DFT results

According to HISS, platinum substituting for silicon with added hydrogen close to the interface between Si4O5N2 and Si(001) (d_int = 3.4 Å (in Si, from interface #1)) (remark: one site in one model; not checked against measurements) has a transition level above valence band of Si (+1/0) of 0.36 eV and a transition level above valence band of Si (0/-1) of 0.76 eV. At the HISS level, Cu_i near the SiO2/Si(001) interface in model 2 (2.7 Å into the Si from interface 1, bonded to 1 O + 6 Si at charge +1, bonded to 1 O + 1 Si at charge -1) (remark: one site in one model; includes a wider rearrangement of the stack; its depth differs with its charge) shows a transition level above valence band of Si (+1/-1) of 1.12 eV. According to HISS, an O vacancy near the interface of HfO2 on Si(001) (6.5 Å into the amorphous HfO2 from interface 1, the upper (001) face of Si against HfO2) (remark: one site in one model; a lower structure may be missing; the same calculation in HSE06 missed its lab check) has a transition level above valence band of Si (+2/+1) of 1.07 eV. At the TASK level, an O vacancy near the interface of HfO2/SiO2 on the (001) surface of Si (1.8 Å deep in a-HfO2, measured from interface 3, the 2nd SiO2/HfO2 interface, 3-fold Hf-coordinated site) (remark: one site in one model; a lower structure may be missing; the same calculation in HSE06 missed its lab check) shows a transition level above valence band of Si (+2/+1) of 0.76 eV. According to HISS, interstitial O near the interface of Hf0.5Zr0.5O2/SiO2 on Si(001) (0.1 Å into the amorphous Hf0.5Zr0.5O2 from interface 2, the first interface of SiO2 with Hf0.5Zr0.5O2, bonded to 1 Si + 2 Zr at charge 0, bonded to 1 Si + 2 Zr at charge -2) (remark: one site in one model; one charge is only metastable; the defect moves or rebonds away from this site; its depth differs with its charge; the same calculation in HSE06 missed its lab check) has a transition level above valence band of Si (0/-2) of -1.44 eV. At the TASK level, O interstitial near the Si(001) interface with Al2O3 (1.9 Å into the Si from interface 2 (lower Si(001) face against Al2O3), q=0 bonding 2 Si, q=-2 bonding 2 Si) (remark: one site in one model; a metastable level in HSE06; its rebonding leaves an atom further out short of a bond; its depth differs with its charge; the same calculation in HSE06 missed its lab check) shows a transition level above valence band of Si (0/-1) of 0.72 eV. At the HISS level, a missing Si atom close to the Si3N4/Si(001) heterointerface (1.2 Å into Si from interface 1, site bonded to 2 N and 2 Si) (remark: one site in one model; one charge is only metastable; the defect moves or rebonds away from this site; includes a wider rearrangement of the stack; its rebonding leaves an atom further out short of a bond; the same calculation in HSE06 missed its lab check) shows a transition level above valence band of Si (-1/-2) of 1.93 eV.